Within r2SCAN0, Ba7Ca16HgBr48 [P-31m] is found to have a computed band-gap energy of 4.34 eV.
RaTi3Bi5 [P6/mmm] was studied in r2SCAN+rVV10, where its shear modulus equals 14.3 GPa and its elastic modulus (E) equals 39 GPa.
Sb on the Te site in beryllium telluride [P63mc] was studied in the study of a defect (r2SCAN+rVV10, against HSE06's band edges, with one trapped carrier's self-interaction removed), where its defect formation energy for a midgap Fermi level, minimized over the allowed atomic chemical potentials equals 0.26 eV.
GaTeI [Pnma] was studied in r2SCAN+rVV10, where its formation energy ΔEcp relative to the most competing phases equals -37 meV/atom.